Within r²SCAN+rVV10 with HSE06 band edges, cubic HfO$_{2}$ (110) with a cubic Ag (110) overlayer (remark: this method failed a lab check: a barrier's change between two metals on one substrate) is found to have an n-type Schottky barrier of 2.29 eV and a p-type Schottky barrier of 3.14 eV.
hexagonal MgMoN$_{2}$ (10$\bar{1}$2) with a tetragonal MnAl (001) overlayer was studied in r²SCAN+rVV10 with HSE06 band edges (remark: this method failed a lab check: a barrier's change between two metals on one substrate), where its n-type Schottky barrier equals 1.12 eV and its p-type Schottky barrier equals 0.157 eV.
Al (110)/1L MoSe$_{2}$ was studied in r²SCAN+rVV10 with HSE06 band edges (remark: this method failed a lab check: a barrier's change between two contacts, against spectra), where its n-type Schottky barrier equals 0.553 eV and its p-type Schottky barrier equals 1.25 eV.
Within r²SCAN+rVV10 with HSE06 band edges, rhombohedral Te$_{4}$O$_{9}$ (0001) with a cubic NbN (100) overlayer (remark: this method failed a lab check: a barrier's change between two metals on one substrate) is found to have an n-type Schottky barrier of 0.544 eV and a p-type Schottky barrier of 3.08 eV.
Within r²SCAN+rVV10 with HSE06 band edges, cubic AlP (110) with a cubic Nb (110) overlayer (remark: this method failed a lab check: a barrier's change between two metals on one substrate) is found to have an n-type Schottky barrier of 0.483 eV and a p-type Schottky barrier of 1.78 eV.
Within r²SCAN+rVV10 with HSE06 band edges, tetragonal Zn$_{3}$P$_{2}$ (100) with a cubic Al (110) overlayer, fit 2 (remark: this method failed a lab check: a barrier's change between two metals on one substrate) is found to have an n-type Schottky barrier of 0.750 eV and a p-type Schottky barrier of 0.421 eV. Experimentally, Al on Zn3P2 has a Schottky barrier for holes of 0.75 eV (p-type film Schottky diode).
Within r²SCAN+rVV10 with HSE06 band edges, the Ir (111)/Sr-terminated SrHfO$_{3}$ (010) interface is found to have an n-type Schottky barrier of 2.87 eV.
Cu (100)/1L PdSe$_{2}$ was studied in r²SCAN+rVV10 with HSE06 band edges (remark: the sheet didn't stay whole; this method failed a lab check: a barrier's change between two contacts, against spectra), where its n-type Schottky barrier equals 0.912 eV and its p-type Schottky barrier equals 1.33 eV.